ordered Ga₀.₇₅Al₀.₂₅N (R3m), As_N (site 4 of 4), 1 in 16
functional: vdW-DF-cx
remark: doubtful: it includes the strain energy of another functional's geometry
substitutional energy: 4.84 eV

Ti2AlC MAX phase (P63/mmc), Bi substituting for Ti, 1 in 16
functional: PET-OMAD-S (machine-learned potential)
substitutional energy: 4.90 eV